Calculated properties

At the vdW-DF2 level, Al3NPAs (P3m1) (ε_[1-100] = +1%, uniaxial) shows a strain energy per atom of -0.198 meV atom⁻¹ and a longitudinal stress in uniaxial tension (+) or compression (−) of -0.535 GPa.

At the PET-OMat-S (machine-learned potential) level, GaBNP (P3m1) (-1.2% isotropic strain within the (0001) plane) shows a strain energy per atom of 4.254 meV atom⁻¹ and a mean in-plane stress σ_∥ (positive = tensile) of -4.819 GPa.

According to PBEsol, Zn2Cd3Se2Te3 (R3m) (-1.5% isotropic strain within the (0001) plane) has a strain energy per atom of 3.676 meV atom⁻¹ and a mean in-plane stress σ_∥ (positive = tensile) of -1.365 GPa.

According to PBEsol, alpha-Ga2O3 (R-3c) (+1% biaxial strain in the (10-10) plane) has a strain energy per atom of 2.010 meV atom⁻¹ and a mean in-plane stress σ_∥ (positive = tensile) of 3.548 GPa.

At the PBEsol level, AlGaNP (R3m) (-1% isotropic strain within the (0001) plane) shows a strain energy per atom of 2.215 meV atom⁻¹ and a mean in-plane stress σ_∥ (positive = tensile) of -2.269 GPa.

According to PBEsol+D3, MgCaSe2 (P4/mmm) (-1% isotropic strain within the (100) plane) has a strain energy per atom of 1.814 meV atom⁻¹ and a mean in-plane stress σ_∥ (positive = tensile) of -1.292 GPa.

According to PBEsol, Cd3Zn2SSe4 (Imm2) (+1.5% isotropic strain within the (001) plane) has a strain energy per atom of 1.924 meV atom⁻¹ and a mean in-plane stress σ_∥ (positive = tensile) of 0.812 GPa.

According to BEEF-vdW, PdKCsCl4 (Pmmm) (+3% isotropic strain within the (001) plane) has a strain energy per atom of 3.988 meV atom⁻¹ and a mean in-plane stress σ_∥ (positive = tensile) of 0.674 GPa.

According to LDA, r-BN (R3m) (+2% uniaxial strain along [11-20]) has a strain energy per atom of 9.105 meV atom⁻¹ and a longitudinal stress in uniaxial tension (+) or compression (−) of 16.93 GPa.

According to AM05, Sn2Ge5Si (P3m1) (-1.5% uniaxial strain along [0001]) has a strain energy per atom of 2.080 meV atom⁻¹ and a longitudinal stress in uniaxial tension (+) or compression (−) of -1.734 GPa.

At the SevenNet-l3i5+D3(BJ) (machine-learned potential) level, CaZr2TeO8 (Cmmm) (-1.5% biaxial strain in the (001) plane) shows a strain energy per atom of 5.317 meV atom⁻¹ and a mean in-plane stress σ_∥ (positive = tensile) of -4.385 GPa.

At the modified Tersoff (force field) level, hexagonal diamond Si (P63/mmc) (+1.5% isotropic strain within the (10-10) plane) shows a strain energy per atom of 6.014 meV atom⁻¹ and a mean in-plane stress σ_∥ (positive = tensile) of 3.117 GPa.